Calculated properties

Formula	Symmetry	Case	Functional	Remark	EA [eV]
Mo2RuTe4	No. 2	(100) slab, 13.8 Å slab	PBEsol	-	4.3
CsMoTeO6	No. 149	(11-20) slab, 10.7 Å slab	r2SCAN	-	4.5
B4CO4	No. 82	(110) slab, 12.1 Å slab	MVS	-	2.4
Sn2PtS5Se	-	two-dimensional crystal	optB88-vdW	doubtful	5.0
Na2LiCoH6	P-3m1	(11-20) surface, 5.0 Å film	r2SCAN	-	1.8
Pb3Sn2Se2Te3	No. 12	(110) slab, 8.3 Å slab	PBEsol	-	4.0
MgPb2S2Se	No. 164	(11-20) slab, 8.1 Å slab	r2SCAN+rVV10	-	3.2
InGa5TeSe5	Cm	sheet, 1 layer	rVV10	doubtful	4.4
KLiS	No. 194	(11-20) slab, 4.2 Å slab	LDA	-	1.8
ordered SnMoS2.5Se1.5	No. 8	two-dimensional crystal, 2L	TM	doubtful	5.0
KLuO2	No. 166	(11-20) slab, 10.1 Å slab	GAM	-	1.5
CuAlSSe	Cc	(010) surface, 3.8 Å film	HISS	-	2.9
K2PtCl6-type Rb2HfCl6	-	(111) slab, 5.8 Å slab	r2SCAN	-	2.5
ordered Cs0.2Rb0.8F	No. 12	(010) slab, 8.0 Å slab	r2SCAN+D3(BJ)-ATM	-	0.4
HgTeSe2	-	two-dimensional crystal	HSE06	-	3.7
Fr2NaFeCl6	No. 225	(110) slab, 11.0 Å slab	optPBE-vdW	-	6.0